First-principles data

compound	case	theory	remark	result
surface reaction W(CH3)6* + H* ⟶ W(CH3)5* + CH4* on the W(110) slab	-	RPBE//rev-vdW-DF2	the path may rise further; a lower path, on which other bonds change too, may exist; only an estimate, as no saddle converged; further bonds break past the saddle	activation barrier from the separately adsorbed reactants 0.39 eV
surface reaction CHCHCHCHCH* + O* ⟶ CHCHCCHCH* + OH* on the Rh(100) slab	-	r²SCAN+rVV10//rev-vdW-DF2	the same calculation in rev-vdW-DF2 missed its lab check	activation barrier from the separately adsorbed reactants 1.36 eV
reaction Cu(P(CH3)3)(acac)* + H* → Cu(P(CH3)3)* + Hacac* on Al-terminated θ-CuAl2(001) precovered with 16.4 H per nm²	1.83 nm² cell, Hacac: acetylacetone (enol), acac: acetylacetonate	r²SCAN+rVV10//rev-vdW-DF2	the same calculation in rev-vdW-DF2 missed its lab check on clean surfaces' barriers; the surface itself rearranges; a bond is so stretched that an adsorbate may be little more than its pieces; the layer rearranges into a higher form than its reference, and a lower one may exist; an adsorbed state may be short-lived; it may split as it lands; the barrier may be far too high, as the path may not begin at the reactant's lowest pose; may include a further rebuilding of the surface; only an estimate, as no saddle converged	activation barrier from the separately adsorbed reactants 2.31 eV
reaction TiCpCl3* + Si* → TiCpCl2* + SiCl* on Si-terminated TiSi(210) (axes b < c < a)	-	rev-vdW-DF2	this method missed its lab check; the saddle is only one stage's, and another may be higher; DFT didn't follow the whole path	activation barrier from the separately adsorbed reactants 0.59 eV
the reaction Co(iPr-amd)2* + O* → Co(CH3CH(CH2)NC(CH3)NCH(CH3)CH3)(iPr-amd)* + OH* on Co(0001)	iPr-amd: N,N'-diisopropylacetamidinate	RPBE//rev-vdW-DF2	-	activation barrier from the separately adsorbed reactants 1.31 eV
the reaction Ru(EtCp)* + H* → Ru* + EtCpH* on Al/Ru-terminated RuAl(110)	EtCpH: 1-ethylcyclopentadiene	optB88-vdW//rev-vdW-DF2	the same calculation in rev-vdW-DF2 missed its lab check; DFT didn't follow the whole path	activation barrier from the separately adsorbed reactants 2.23 eV
reaction N2H4* + Br* → NH2NH* + HBr* on Mo(321) precovered with 6.3 Br per nm²	slab cell with a surface area of 1.11 nm²	RPBE//rev-vdW-DF2	the layer rearranges into a higher form than its reference, and a lower one may exist	activation barrier from the separately adsorbed reactants 1.94 eV; reverse activation barrier from the separately adsorbed products 1.06 eV
reaction Ti(N(CH3)2)2Cl2* + SiI3* → Ti(N(CH3)2)2Cl* + SiClI3* on Si-terminated C49-TiSi2(021) (axes a < c < b)	-	optB88-vdW//rev-vdW-DF2	the same calculation in rev-vdW-DF2 missed its lab check; the surface itself rearranges; an adsorbate has partly split; further bonds break past the saddle; the top lies below the separated reactants or products	activation barrier from the separately adsorbed reactants 0.89 eV